Computed values

W4TiC5 [P-6m2] / PBEsol (remark: doubtful: two programs disagree under PBEsol) / N(E) within ~0.2 eV of E_F: 0.339 states/eV per atom / largest local spin magnetic moment μ_spin: 0.321 μB
InB4P4Sb [Imm2] / v2-sregTM / N(E) within ~0.2 eV of E_F: 0.074 states/eV per atom